DFT results

We ran PBEsol on the (20-21) surface of hexagonal Zr3O in P6/mmm and found that its work function is 3.35 eV.